First-principles data

low-density amorphous InGaZnO4 (5.53 g/cm³), Zn atom (bonded to 4 O; 3.72 Å from the defect) at an O vacancy holding one H (charge -1; as H on metal; the missing O was bonded to 1 Ga and 3 Zn; nearest metals Zn at 2.0 Å, Ga at 2.2 Å, Zn at 2.5 Å, Zn at 2.5 Å and Zn at 2.7 Å) by r2SCAN meta-GGA (remark: not checked against measurements; a learned potential made the glass; it may ionize in a larger cell; metals trap two of the electrons, and in HSE06 such forms are almost never as stable as charge +1; without the cell's charged background, about 0.2 eV higher per unit of positive charge; with the core hole its sign may differ) → initial-state Zn 1s binding-energy shift (relative to its element's mean in the defect-free film) -0.45 eV, initial-state Zn 1s binding-energy shift (relative to the same atom without the defect) -0.22 eV